With r2SCAN+rVV10, we obtain for the reaction Si2H6(g) → Si2H5* + H* (dissociative adsorption) at the two atoms of one dimer (bare Si and bare Si) on otherwise Br-covered Si(001)-2×1 (2.36 nm² cell) a R(Si-Si) in the transition-state geometry, new bond of 2.94 Å, a transition-state interatomic distance of the H–Si bond made in the reaction of 1.59 Å, a transition-state interatomic distance of the Si–H bond broken in the reaction of 1.74 Å and a lower bound on the magnitude of the imaginary frequency at the transition state of 132 cm⁻¹.